Simulation summary

triclinic C₁₀H₁₈Br₂N₄Te₂Sn in P-1, no. 2; GAM (remark: doubtful); hole mass (harmonic mean over directions) 4.149 m_e
trigonal ordered In₀.₁₂₅Ga₀.₃₇₅Al₀.₅N in P3m1, no. 156, uniaxial ε_[0001] = +2.25%, ε⊥ = 0; DFT-r2SCAN; hole mass (harmonic mean over directions) 0.778 m_e; energy relative to the unstrained cell 6.849 meV/atom; uniaxial stress, positive in tension 8.619 GPa
In2SeS in Cm; rev-vdW-DF2; hole mass (harmonic mean over directions) 0.304 m_e; shear modulus (Hill average) 17.48 GPa; Young's modulus (Hill average) 44.13 GPa; Poisson's ratio (Hill average) 0.262
Sc2Hg3Sb4 in P-43m, +1.2% uniaxial strain along [110]; vdW-DF2; hole mass (harmonic mean over directions) 0.138 m_e
tetragonal SrZrO3 in I4/mcm; DFT-r2SCAN; hole mass (harmonic mean over directions) 2.418 m_e
monoclinic C₂₀H₈O₂ in P2₁/c, no. 14; rVV10 (remark: doubtful); hole mass (harmonic mean over directions) 2.687 m_e
triclinic ordered GaTeCl₀.₅Br₀.₅ in P-1, no. 2, P-1 configuration, 50% heteroatomic pairs; rVV10; hole mass (harmonic mean over directions) 0.613 m_e; energy relative to the Cm order 0.298 meV/atom
trigonal CsHgAlCl₆ in P312, no. 149; SCAN (remark: doubtful); hole mass (harmonic mean over directions) 5.202 m_e
monoclinic MgAl₂Se₂Te₂ in C2, no. 5; SCAN (remark: doubtful); hole mass (harmonic mean over directions) 0.891 m_e
rhombohedral TiRuO₃ in R3c, no. 161; DFT-r2SCAN; hole mass (harmonic mean over directions) 1.102 m_e
rhombohedral NaYbO₂ in R-3m, no. 166; DFT-PBEsol (remark: doubtful); hole mass (harmonic mean over directions) 0.909 m_e
rhombohedral ordered Mg₀.₅Zn₀.₅CN₂ in R-3m, no. 166; DFT-r2SCAN; hole mass (harmonic mean over directions) 1.277 m_e
α-mercuric sulfide, shear strain of +1.5% between the [1-100] and [11-20] directions; rev-vdW-DF2; hole mass (harmonic mean over directions) 1.044 m_e; energy relative to the unstrained cell 0.247 meV/atom; shear stress 0.219 GPa
tetragonal Sr₂PdH₄ in I4/mmm, no. 139; DFT-r2SCAN; hole mass (harmonic mean over directions) 0.919 m_e
SnF4 in C2/c; mBJ (remark: doubtful); hole mass (harmonic mean over directions) 4.227 m_e
monoclinic ordered In₀.₄Ga₀.₆P₀.₈Sb₀.₂ in Cm, no. 8, under uniaxial strain of +1.2% in the [010] direction; DFT-PBEsol; hole mass (harmonic mean over directions) 0.124 m_e; energy relative to the unstrained cell 0.996 meV/atom; uniaxial stress, positive in tension 1.174 GPa